Simulation summary

Ba2Ga2Ge2As [C2/m] was studied in r²SCAN, where its interband ε2 (0.5 eV) equals 15, its interband ε2 (0.75 eV) equals 16, its interband ε2 (1 eV) equals 21, its interband ε2 (1.25 eV) equals 20, its interband ε2 (1.5 eV) equals 21 and its interband ε2 (2 eV) equals 14.
GaPd₈Sb₂ [#12] was studied in r²SCAN, where its interband ε2 (3 eV) equals 9.8 and its interband ε2 (5 eV) equals 6.3.
Ir₆Mg₅Ta [#71] was studied in r²SCAN, where its interband ε2 (3 eV) equals 14 and its interband ε2 (5 eV) equals 8.3.
Within r²SCAN, Al₃La₃Zn₈ [#71] is found to have an interband ε2 (3 eV) of 12 and an interband ε2 (5 eV) of 8.5.
AsGaPd₆ [#123] was studied in r²SCAN, where its interband ε2 (0.5 eV) equals 45, its interband ε2 (0.75 eV) equals 40, its interband ε2 (1 eV) equals 43, its interband ε2 (1.25 eV) equals 58, its interband ε2 (1.5 eV) equals 43 and its interband ε2 (2 eV) equals 39.
Ca4Pd2Pt [R-3m] was studied in r²SCAN, where its interband ε2 (0.5 eV) equals 42, its interband ε2 (0.75 eV) equals 61, its interband ε2 (1 eV) equals 34, its interband ε2 (1.25 eV) equals 17, its interband ε2 (1.5 eV) equals 17 and its interband ε2 (2 eV) equals 15.
Within r²SCAN, SrLaZn4 [P6/mmm] is found to have an interband ε2 (0.5 eV) of 43, an interband ε2 (0.75 eV) of 42, an interband ε2 (1 eV) of 32, an interband ε2 (1.25 eV) of 21, an interband ε2 (1.5 eV) of 17 and an interband ε2 (2 eV) of 15.
Within r²SCAN, AgNSr₂ [#63] is found to have an interband ε2 (3 eV) of 6.3 and an interband ε2 (5 eV) of 3.0.